Simulation summary

gaseous ZnCl(NiPr2), name: chloro(diisopropylamido)zinc by binary-encounter-Bethe (BEB) theory on G0W0 levels//ωB97X-D3(BJ) (remark: this method missed its lab check) -> maximum total ionisation cross section by electron impact 25.6 Å²
gaseous BH2(NH3), name: amminedihydridoboron by binary-encounter-Bethe (BEB) theory on G0W0 levels//ωB97X-D3(BJ) (remark: this method missed its lab check) -> maximum total ionisation cross section by electron impact 7.05 Å²
gaseous [MgF2]2, name: magnesium difluoride dimer by binary-encounter-Bethe (BEB) theory on G0W0 levels//ωB97X-D3(BJ) (remark: this method missed its lab check) -> maximum total ionisation cross section by electron impact 8.62 Å²
gaseous SiMe(NMe2)2, name: bis(dimethylamido)(methyl)silicon by binary-encounter-Bethe (BEB) theory on G0W0 levels//ωB97X-D3(BJ) (remark: this method missed its lab check) -> maximum total ionisation cross section by electron impact 24.4 Å²
gaseous IrCl3(NH2), name: amidotrichloroiridium by binary-encounter-Bethe (BEB) theory on G0W0 levels//ωB97X-D3(BJ) (remark: not checked against measurements) -> maximum total ionisation cross section by electron impact 19.3 Å², electron energy at the peak of the ionisation cross section 71 eV
gaseous VI2, name: vanadium diiodide by binary-encounter-Bethe (BEB) theory on G0W0 levels//ωB97X-D3(BJ) (remark: not checked against measurements) -> maximum total ionisation cross section by electron impact 14.6 Å², electron energy at the peak of the ionisation cross section 58 eV
gaseous MoCl4(NEtMe), name: tetrachloro(ethylmethylamido)molybdenum by binary-encounter-Bethe (BEB) theory on G0W0 levels//ωB97X-D3(BJ) (remark: not checked against measurements) -> maximum total ionisation cross section by electron impact 30.2 Å², electron energy at the peak of the ionisation cross section 70 eV
gaseous InH(NMe2), name: (dimethylamido)hydridoindium by binary-encounter-Bethe (BEB) theory on G0W0 levels//ωB97X-D3(BJ) (remark: this method missed its lab check) -> maximum total ionisation cross section by electron impact 14.0 Å²
gaseous ZnH(SiH3), name: hydrido(silyl)zinc by binary-encounter-Bethe (BEB) theory on G0W0 levels//ωB97X-D3(BJ) (remark: this method missed its lab check) -> maximum total ionisation cross section by electron impact 8.25 Å²
gaseous ScEt3, name: triethylscandium by binary-encounter-Bethe (BEB) theory on G0W0 levels//ωB97X-D3(BJ) (remark: not checked against measurements) -> maximum total ionisation cross section by electron impact 23.8 Å², electron energy at the peak of the ionisation cross section 69 eV
gaseous Al(vinyl)Cl2, name: dichloro(vinyl)aluminium by binary-encounter-Bethe (BEB) theory on G0W0 levels//ωB97X-D3(BJ) (remark: this method missed its lab check) -> maximum total ionisation cross section by electron impact 14.5 Å²
gaseous BCl2(NHtBu), name: (tert-butylamino)dichloroborane by binary-encounter-Bethe (BEB) theory on G0W0 levels//ωB97X-D3(BJ) (remark: this method missed its lab check) -> maximum total ionisation cross section by electron impact 22.2 Å²
gaseous Se(NMe2)2, name: bis(dimethylamido)selenium by binary-encounter-Bethe (BEB) theory on G0W0 levels//ωB97X-D3(BJ) (remark: this method missed its lab check) -> maximum total ionisation cross section by electron impact 21.8 Å²
gaseous RhCp(chd), name: (1,3-cyclohexadiene)(cyclopentadienyl)rhodium by binary-encounter-Bethe (BEB) theory on G0W0 levels//ωB97X-D3(BJ) (remark: not checked against measurements) -> maximum total ionisation cross section by electron impact 36.0 Å², electron energy at the peak of the ionisation cross section 71 eV
gaseous BCl2(NSi2H6), name: dichloro(disilylamino)borane by binary-encounter-Bethe (BEB) theory on G0W0 levels//ωB97X-D3(BJ) (remark: this method missed its lab check) -> maximum total ionisation cross section by electron impact 18.7 Å²
gaseous Si(NSi2H6), name: (disilylamido)silicon by binary-encounter-Bethe (BEB) theory on Hartree-Fock orbitals with an ωB97M-V threshold (remark: this method missed its lab check) -> maximum total ionisation cross section by electron impact 13.7 Å²
gaseous CrCp(CO)2(NO), name: dicarbonyl(cyclopentadienyl)(nitrosyl)chromium by binary-encounter-Bethe (BEB) theory on Hartree-Fock orbitals with an ωB97M-V threshold (remark: not checked against measurements; its ionization threshold is unsure) -> maximum total ionisation cross section by electron impact 21.3 Å², electron energy at the peak of the ionisation cross section 88 eV
gaseous CHClI2, name: chlorodiiodomethane by binary-encounter-Bethe (BEB) theory on G0W0 levels//ωB97X-D3(BJ) (remark: this method missed its lab check) -> maximum total ionisation cross section by electron impact 16.6 Å²
gaseous Hf(OMe)4(thf), name: tetramethoxo(tetrahydrofuran)hafnium by binary-encounter-Bethe (BEB) theory on G0W0 levels//ωB97X-D3(BJ) (remark: not checked against measurements) -> maximum total ionisation cross section by electron impact 37.7 Å², electron energy at the peak of the ionisation cross section 80 eV
gaseous Zr(NH2)2(NMe2)2, name: diamidobis(dimethylamido)zirconium by binary-encounter-Bethe (BEB) theory on G0W0 levels//ωB97X-D3(BJ) (remark: not checked against measurements) -> maximum total ionisation cross section by electron impact 29.1 Å², electron energy at the peak of the ionisation cross section 72 eV
gaseous Zn(CF3), name: (trifluoromethyl)zinc by binary-encounter-Bethe (BEB) theory on Hartree-Fock orbitals with an ωB97M-V threshold (remark: this method missed its lab check) -> maximum total ionisation cross section by electron impact 7.17 Å²
gaseous Al(OEt), name: ethoxoaluminium by binary-encounter-Bethe (BEB) theory on Hartree-Fock orbitals with an ωB97M-V threshold (remark: this method missed its lab check) -> maximum total ionisation cross section by electron impact 9.99 Å²
gaseous AlFBr2, name: dibromofluoroaluminium by binary-encounter-Bethe (BEB) theory on Hartree-Fock orbitals with an ωB97M-V threshold (remark: this method missed its lab check) -> maximum total ionisation cross section by electron impact 10.6 Å²
gaseous Ta(OMe)2, name: dimethoxotantalum by binary-encounter-Bethe (BEB) theory on G0W0 levels//ωB97X-D3(BJ) (remark: not checked against measurements; a ground state's spin is unsure) -> maximum total ionisation cross section by electron impact 16.2 Å², electron energy at the peak of the ionisation cross section 70 eV
gaseous GaMe(NiPr2), name: (diisopropylamido)(methyl)gallium by binary-encounter-Bethe (BEB) theory on G0W0 levels//ωB97X-D3(BJ) (remark: this method missed its lab check) -> maximum total ionisation cross section by electron impact 27.1 Å²
gaseous ZrF2Cl, name: chlorodifluorozirconium by binary-encounter-Bethe (BEB) theory on G0W0 levels//ωB97X-D3(BJ) (remark: not checked against measurements) -> maximum total ionisation cross section by electron impact 9.96 Å², electron energy at the peak of the ionisation cross section 84 eV
gaseous GeH3(NiPr2), name: (diisopropylamino)germane by binary-encounter-Bethe (BEB) theory on G0W0 levels//ωB97X-D3(BJ) (remark: this method missed its lab check) -> maximum total ionisation cross section by electron impact 24.9 Å²
gaseous B(GeH3)Cl2, name: dichloro(germyl)borane by binary-encounter-Bethe (BEB) theory on G0W0 levels//ωB97X-D3(BJ) (remark: this method missed its lab check) -> maximum total ionisation cross section by electron impact 13.2 Å²
gaseous BiOCl, name: chlorooxobismuth by binary-encounter-Bethe (BEB) theory on Hartree-Fock orbitals with an ωB97M-V threshold (remark: this method missed its lab check) -> maximum total ionisation cross section by electron impact 8.91 Å²
gaseous AlCl(NHtBu), name: (tert-butylamido)chloroaluminium by binary-encounter-Bethe (BEB) theory on Hartree-Fock orbitals with an ωB97M-V threshold (remark: this method missed its lab check) -> maximum total ionisation cross section by electron impact 18.6 Å²
gaseous Si(NH2)(OMe)2, name: amidodimethoxosilicon by binary-encounter-Bethe (BEB) theory on Hartree-Fock orbitals with an ωB97M-V threshold (remark: this method missed its lab check) -> maximum total ionisation cross section by electron impact 13.7 Å²
gaseous NCl2, name: nitrogen dichloride by binary-encounter-Bethe (BEB) theory on Hartree-Fock orbitals with an ωB97M-V threshold (remark: this method missed its lab check) -> maximum total ionisation cross section by electron impact 7.53 Å²